Simulation summary

When CuAu(101) deposited on CuAlO2(01−12) is calculated with r²SCAN+rVV10 (remark: this method failed a lab check: a work of adhesion's change between two substrates), the work of separation is 1.06 J m⁻², the work of adhesion (lesser of the work of separation and twice the metal surface energy) is 1.06 J m⁻² and the Young's contact angle is 104 deg.
We ran r²SCAN+rVV10 on V(110) deposited on LaOCl(001) and found that its interfacial spacing d is 1.95 angstrom.
When a largely disordered AlBe/amorphous Al2O3 stack, interfacial oxygen 4.5 nm⁻² is calculated with r²SCAN (remark: a learned potential made the glass; this method failed its lab check), the metal gate effective work function is 3.167 eV.
When a crystalline Pt3Mo/amorphous Al2O3 stack, interfacial oxygen 4.5 nm⁻² is calculated with r²SCAN with HSE06 band edges (remark: a learned potential made the glass; doubtful), the Schottky barrier to the valence band is 2.627 eV.
We ran r²SCAN on a crystalline Nb3ScC4/amorphous HfO2 stack (remark: a learned potential made the glass) and found that its vacuum work function of the separated metal slab is 3.534 eV and its unrelaxed work of separation is 1.556 J m⁻².
When amorphous Pr0.7Zr0.3ON0.43 on a GaN substrate is calculated with r²SCAN (remark: a learned potential made the glass), the density of the dielectric is 5.902 g/cm³ and the insulator's high-frequency relative permittivity ε_∞ is 5.019.
When GaP(110) (F-43m) on AlAs(110) (F-43m) is calculated with HSE, the valence band offset ΔE_v (positive if lower in AlAs) is -0.07 eV.
When a KTaxNb1−xO3 (x = 0.75)/SrSnO3 heterostructure on a (001) SrHfO3 substrate is calculated with a dielectric-dependent hybrid + spin-orbit coupling, the valence band offset ΔE_v (positive if lower in SrSnO3) is 0.636 eV, the calculated band gap E_g of KTa0.75Nb0.25O3 is 3.248 eV and the calculated band gap E_g of SrSnO3 is 4.114 eV.
We ran r²SCAN+rVV10 with HSE06 band edges on Fm-3m NiO(100) on I41/amd BaCu2O2(001) and found that its valence band offset ΔE_v (positive if lower in BaCu2O2) is -0.38 eV and its conduction band offset ΔE_c (positive if lower in BaCu2O2) is 1.66 eV.
When amorphous Ta0.8Al0.2O2.3 on a SiGe3 substrate is calculated with r²SCAN (remark: a learned potential made the glass; this method failed its lab check), the density of the dielectric is 6.375 g/cm³ and the insulator's high-frequency relative permittivity ε_∞ is 3.744.
We ran r²SCAN+rVV10 with HSE06 band edges on F-43m BP(110) on P42/mnm CoF2(100) and found that its valence band offset ΔE_v (positive if lower in CoF2) is 2.45 eV and its conduction band offset ΔE_c (positive if lower in CoF2) is -0.57 eV.
When Ga in place of Si at the interface of Er3Si5(11-21) on Si(001) (1.69×10¹⁴ per cm²) is calculated with r²SCAN (remark: an idealized interface; this method failed its lab check), the relative energy of the interface interstitial (main interface site as zero) is 0.00 eV and the relative energy (Si site in bulk-like Er3Si5 vs. main interface site) is 0.09 eV.
We ran r²SCAN+rVV10 on Cu3AsS4(010) (Pmn21) with an YSi2(11-20) (P6/mmm) overlayer and found that its shortest interatomic distance across the interface is 2.11 angstrom and its dipole-induced potential shift at the interface is -1.24 eV.
We ran r²SCAN+rVV10 on Fm-3m Pd(100) on F-43m BN(110) (remark: this method failed a lab check: work of separation) and found that its work of separation is 1.89 J m⁻².
We ran HSE on the interface of GaP grown on (001) silicon and found that its valence band offset ΔE_v (positive if lower in Si) is -0.76 eV and its conduction band offset ΔE_c (positive if lower in Si) is 0.32 eV.
We ran a dielectric-dependent hybrid + spin-orbit coupling on a La0.5Y0.5Al0.75Sc0.25O3/NaxAg1−xTaO3 (x = 0.5) heterostructure on a (001) Na0.5Ag0.5TaO3 substrate (remark: this method failed a lab check: barrier for electrons) and found that its conduction band offset ΔE_c (positive if lower in La0.5Y0.5Al0.75Sc0.25O3) is -2.685 eV.
When Ta(110) deposited on Hf-terminated SrHfO3(010) is calculated with r²SCAN+rVV10, the interfacial spacing d is 2.23 angstrom.
When LaTe on GaN(0001) is calculated with r²SCAN with HSE06 band edges (remark: this method failed its lab check), the Schottky barrier to the conduction band is 0.45 eV and the Schottky barrier to the valence band is 2.70 eV.
We ran r²SCAN+rVV10 on AlAs(110) (F-43m) with a BAs(110) (F-43m) overlayer and found that its work of separation is 1.18 J m⁻², its shortest interatomic distance across the interface is 2.14 angstrom and its dipole-induced potential shift at the interface is 0.32 eV.
We ran r²SCAN+rVV10 on Ta(110) on YF3(001) (β-YF3 structure) and found that its interfacial spacing d is 2.16 angstrom.
We ran r²SCAN with HSE06 band edges on a Zr3Pd/amorphous HfO2 stack (remark: a learned potential made the glass; doubtful) and found that its Schottky barrier to the valence band is 4.379 eV.
We ran r²SCAN+rVV10 with HSE06 band edges on SiGe(110) (F-43m) on KNdTe2(10-14) (R-3m) (remark: 4f levels left out) and found that its valence band offset ΔE_v (positive if lower in KNdTe2) is 0.42 eV and its conduction band offset ΔE_c (positive if lower in KNdTe2) is -0.16 eV.
When LaOS(201) (Cmce) on CaF2(110) (Fm-3m) is calculated with r²SCAN+rVV10 with HSE06 band edges, the valence band offset ΔE_v (positive if lower in CaF2) is 4.98 eV and the conduction band offset ΔE_c (positive if lower in CaF2) is -2.00 eV.
We ran r²SCAN on a crystalline Ni3Ta/amorphous HfO2 stack, interfacial oxygen 7 nm⁻² (remark: a learned potential made the glass; this method failed its lab check) and found that its metal gate effective work function is 4.624 eV.